First-principles data

According to GGA-PBEsol, Si-site Cl at the commensurate tetragonal MoSi2(110)/TiN(111) heterointerface, Ti-terminated on the TiN side (areal solute density 1/0.71 nm⁻², commensurate 4:9 surface cells, θ = 0.1°, ε(TiN) = 0.9%, 0.6%) (remark: not checked against measurements; an idealized interface, with no sites tried inside the TiN) has a solute segregation energy to the energetically preferred site from a substitutional site in bulk MoSi2 (negative if bound) of -1.51 eV.
According to RPBE, P substituting for Mo at the (103)[010] symmetric tilt grain boundary in C11b MoSi2 (one solute atom per 0.99 nm²) (remark: not checked against measurements) has a solute segregation energy to the energetically preferred site from a substitutional site in bulk MoSi2 (negative if bound) of -1.34 eV.
According to GGA-PBEsol, Si-site S at the commensurate MoSi2(110)/TaN(0001) heterointerface, with tetragonal MoSi2 and Ta-terminated TaN of WC type (areal solute density 1/0.71 nm⁻², commensurate 4:9 surface cells, θ = 0.1°, ε(TaN) = 2.8%, 2.5%) (remark: not checked against measurements; an idealized interface, with no sites tried inside the TaN) has a solute segregation energy to the energetically preferred site from a substitutional site in bulk MoSi2 (negative if bound) of -1.00 eV.
At the GGA-PBEsol level, Mo substituting for Si at the coincidence interface of tetragonal MoSi2(110) with β-Si3N4(0001) (interface supercell with 3:1 surface cells, twist 29.9°, Si3N4 strain components 3.1% and 2.8%, 1 antisite atom per 0.53 nm²) (remark: not checked against measurements; an idealized interface, with no sites tried inside the Si3N4) shows a solute segregation energy to the energetically preferred site from a substitutional site in bulk MoSi2 (negative if bound) of -3.57 eV.